First-principles data

1. Ti4ZnSnN2 in P-6m2, neutral N vacancy, 32-atom cell, from the pure elements: rev-vdW-DF2 (remark: doubtful: it includes the strain energy of another functional's geometry) defect formation enthalpy ΔHf 4.83 eV
2. Au1 Ni1 in R-3m, neutral gold antisite on the nickel site, 32-atom simulation cell, Au-rich chemical potentials: DFT-PBE defect formation enthalpy ΔHf 0.10 eV
3. Cr1 Hf1 N3 Zr1 in P3m1, neutral hydrogen interstitial, 24-atom cell, chemical potentials of the pure elements: rSCAN (remark: doubtful: it includes the strain energy of another functional's geometry) defect formation enthalpy ΔHf 1.43 eV
4. cesium calcium hydride in R-3m, neutral vacancy on the calcium sublattice, 45-atom supercell, -1% in-plane biaxial strain, (111)-oriented in the ordered crystal's frame, pure-element reservoirs: DFT (r2SCAN) defect formation enthalpy ΔHf 7.70 eV